Computed values

Compound, Space group, Case, Theory, Remark, Result
pristine monoclinic HfO2(-111), -, "reaction Hf(hfac)3* + Hhfac(g) → Hf(hfac)4* + H* (on O) at a top Hf atom (originally bonded to 6 O), cell area 1.31 nm²", r2SCAN+rVV10, not checked against measurements; a state may be metastable; crowded by its periodic images, ΔE of ligand uptake -1.34 eV
Al3Pt2, No. 164, C_i, RPBE + defect scattering theory, not checked against measurements, "average residual resistivity per at.% over crystal directions, dilute limit 45.2 μΩ cm per at.%"
the reaction HCl* → Cl* + H* on Ir(111), -, -, harmonic transition-state theory on r2SCAN+rVV10//rev-vdW-DF2, the same calculation in rev-vdW-DF2 missed its lab check on barriers, "log10 kf(200 °C) in s⁻¹ 11.9; log10 kf(300 °C) in s⁻¹ 11.9; log10 kf(400 °C) in s⁻¹ 11.8; log10(k_rev/s⁻¹) at 300 °C, per site at unit coverages 1.5; log10 of the reactive uptake coefficient per gas-surface collision at T = 300 °C 0.0"
surface decomposition of SiH2I2* to SiH2I* + I* on the Si termination of TiSi2(111) in the C54 phase, -, -, RPBE//rev-vdW-DF2, "a pose with a barely broken bond is lower; it probably has a faster way to split; the reactant is unbound in this method, so this means little", activation energy (Ea) relative to the adsorbed reactant state 0.25 eV
(101) facet of SiO2 (α-cristobalite) terminated by NH2 at an areal density of 4.9 nm⁻², -, "band of the bend of NH bonded to Hf and Si (one mode per cell) at the reacting site after the step N-H* + HfCl4 → N-HfCl3* + HCl, simulation cell of 1.6 nm²", r2SCAN+rVV10, such values missed their lab check in r2SCAN+rVV10; one of several forms of this termination; the product may have lower forms, wave number (harmonic) 1121 cm⁻¹
bare Cu(111), -, "(cyclopentadienyl)tris(dimethylamido)hafnium adsorbed on a full inhibitor layer of 1-hexyne (bound by BuCCH → C6H9* + ½ H2; 6.1 per nm²), less one molecule per cell,, 1.48 nm² cell", rev-vdW-DF2//r2SCAN+rVV10, not checked against measurements, molecular ΔE_ads (negative for binding) -0.61 eV
gaseous IrF2(OH)⁺, -, "doublet, cation of: difluoro(hydroxo)iridium", ωB97X-D3(BJ), -, Ir–F distance (center to ligand) 1.768 Å; Ir–O interatomic distance 1.780 Å; angle subtended at Ir by two F atoms 137 deg; F–Ir–O angle 112 deg
pristine tungsten (110) substrate, -, "surface W atom (bonded to 2 H and 10 W; level with the adsorbate-free surface's top heavy atom) beside reacted H2 (split into 2 × H (on W)), coverage 0.88 × 10¹⁴ cm⁻²", r2SCAN on r2SCAN+rVV10 geometries, other products may be lower, "ground-state QTAIM charge of W 0.32 e; QTAIM charge of W in the presence of the core hole, including the hole's charge -0.27 e"
amorphous-phase InGaZnO4, -, "O atom (neighbours Ga at 1.88 Å (which has 4 O), Zn at 1.99 Å (4 O), Zn at 2.11 Å (4 O), In at 2.26 Å (5 O); 1.75 Å from the defect) at an O vacancy (charge +2; the missing O was bonded to 1 In and 2 Zn; nearest metals In at 2.2 Å, Zn at 2.4 Å, Zn at 2.5 Å, Ga at 2.7 Å and Ga at 2.8 Å)", r2SCAN, "not checked against measurements; a learned potential made the glass; without the cell's charged background, about 0.2 eV higher per unit of positive charge; with the core hole its sign may differ", initial-state O 1s core-level shift (CLS) from the mean O binding energy in the defect-free film 0.88 eV; change in the atom's initial-state O 1s binding energy on introducing the defect 0.66 eV
"GaN, layered hexagonal, buckling suppressed by constraint, cation-site dopants Ca (16.7%) and Zr (16.7%)", -, "zero external stress, random alloy modelled by one Ga32Ca8Zr8N48 SQS", r2SCAN, the same calculation in HSE06 missed its lab check, computed band gap (counting any defect levels) 1.6 eV
the gas-phase dissociative ionization e⁻ + c-C4H2F4 → C4HF4 (SMILES FC1(F)[C]=CC1(F)F) + H⁺ + 2 e⁻, -, "parent molecule: 3,3,4,4-tetrafluorocyclobutene", PBE0-D3(BJ)//ωB97X-D3(BJ), -, reaction threshold energy from thermochemistry at 0 K 18.48 eV
gas-phase dissociative electron attachment e⁻ + 1-C4H8 → CH3CHCHCH2 + H⁻, -, parent molecule: 1-butene, B2GP-PLYP-D3(BJ)//ωB97X-D3(BJ), not checked against measurements, reaction threshold energy from thermochemistry at 0 K 2.97 eV
gas-phase reaction Ge(tfac)2 → Ge(tfac) + tfac, -, tfac: trifluoroacetylacetonato, r2SCAN-D4//PBE0-D3(BJ), not checked against measurements, bond dissociation enthalpy at 298 K 323.1 kJ mol⁻¹
free pair of neutral boron and silver atoms, -, "collision: head-on, energy: CM frame, electronic state: lowest found", scalar-relativistic Hartree-Fock, not checked against measurements, minimum internuclear distance at a collision energy of 1000 eV 0.3883 Å; minimum internuclear distance at a collision energy of 3000 eV 0.2473 Å
a free-standing (101) film of 6 cation layers cut from tetragonal (P42/nmc) Hf0.5Zr0.5O2, -, "indexed on a 3.6 × 3.6 × 5.2 Å cell, Hf and Zr in alternate planes, bare, doped with 2 La for Hf and 1 O vacancy per 45 Å² cell, dopants in the second cation layer", r2SCAN+rVV10, not checked against measurements; the doped film is only metastable; the k-mesh can miss a band edge, ionisation potential of the dopant-side surface 5.82 eV; ionization potential on the side away from the dopants 7.14 eV; electron affinity (EA) at the face closest to the dopants 2.19 eV; electron affinity of the far surface 3.51 eV; computed band gap (counting any surface states) 3.6 eV
CFBr2 + Cl⁻ channel of DEA to gaseous CFClBr2, -, -, PBE0-D3(BJ)//ωB97X-D3(BJ), not checked against measurements, reaction threshold energy from thermochemistry at 0 K -0.43 eV
"cleavage of hydrogen from surface-bound SiH4, with SiH3 and H both staying adsorbed, on NiSi2(111) terminated by silicon", -, -, RPBE//rev-vdW-DF2, not checked against measurements, ΔE_rxn (species adsorbed separately) -0.60 eV
reaction Mo((CH3)3CN)2N* → Mo((CH3)3CN)2* + N* on Mo/N-terminated β-Mo2N(001), -, -, optB88-vdW//rev-vdW-DF2, this method puts whole depositions too far uphill; the program warned about an electronic state, ΔE_rxn (species adsorbed separately) -0.64 eV
Si, No. 227, "(110) surface, 19.2 Å thick slab, stepped cleavage, 7.69 × 10.88 Å surface cell, Si atom 1.28 Å below the topmost atom on one of the two surfaces", r2SCAN, -, QTAIM atomic charge 0.03 e; nearest-neighbor Si-Si distance 2.442 Å
polar orthorhombic (Pca21) HfO2 with Sc on 12.5% of the cation sites and compensating vacancies on 3.12% of the O sites, -, "(111) thin film under +2% epitaxial strain, equal biaxial, one Hf28Sc4O62 SQS supercell, single-domain, Cartesian 1 along the longest lattice vector of the polar cell, 3 along +P with fluorite as the zero of polarization", r2SCAN, not checked against measurements, piezoelectric tensor component e33 -0.47 C/m2; piezoelectric tensor component e31 -1.80 C/m2; piezoelectric tensor component e32 -1.10 C/m2; piezoelectric tensor component e15 -0.18 C/m2; piezoelectric tensor component e24 0.77 C/m2
bare Ru(0001), -, "C atom (in C6H5S; bonded to H and 2 C, and to Ru of the surface; C-C 1.44 Å, C-surface Ru 2.18 Å; one of 2 alike) of reacted PhSH (split into C6H5S (on Ru) and H (on Ru)), coverage 0.99 per nm²", RPBE ΔSCF on r2SCAN+rVV10 geometries, not checked against measurements; other products may be lower, "core-level C 1s binding-energy shift (relative to C bonded to H and 2 C in gaseous PhSH, 1.39 and 1.39 Å from its heavy neighbours, after adding the adsorbate-free surface's work function) -1.19 eV"
free pair of neutral titanium and platinum atoms, -, "lowest state found, E(AB) − E(A) − E(B)", scalar-relativistic Hartree-Fock, "not checked against measurements; lacks spin-orbit coupling, which matters here", pair interaction energy at an interatomic distance of 1.6 Å 8.045 eV; pair interaction energy at an interatomic distance of 1.8 Å 2.758 eV; pair interaction energy at an interatomic distance of 2 Å 0.782 eV
the gas-phase reaction SiHBr3 → SiHBr2 + Br, -, -, a collision-limit estimate on r2SCAN-D4//PBE0-D3(BJ), not checked against measurements, log10 of an upper bound on the high-pressure rate constant in s⁻¹ at 200 °C -23.0; log10 of an upper bound on the high-pressure rate constant in s⁻¹ at 300 °C -15.9; log10 of an upper bound on the high-pressure rate constant in s⁻¹ at 400 °C -11.0
gaseous As(OH)2⁻, -, "singlet, anion of: dihydroxoarsenic", ωB97X-D3(BJ), -, As partial atomic charge (Hirshfeld) -0.40 e; q_Hirshfeld per OH ligand -0.30 e